DFT results

r2SCAN+rVV10 gives the reaction Si-O + NH3 → Si-NH2 + H-O of one molecule with one Si-O bond in amorphous SiOₓ with x = 1.75 (modelled as Si40O70) (at one 1.63 Å bond picked as typical, with the attacked Si bonded to 3 O and 1 Si, and the leaving O to 2 Si at an angle of 147° to the bond, in the product) (remark: the glass is a bond-switching model; other bonds change too; the attacked bond doesn't fully break) a QTAIM charge of the attacked Si center of 2.49 e, a Bader charge of the leaving oxygen of -1.47 e, a net Bader charge on the reacting molecule's N of -1.64 e and a Bader charge on the transferred H atom of 0.65 e.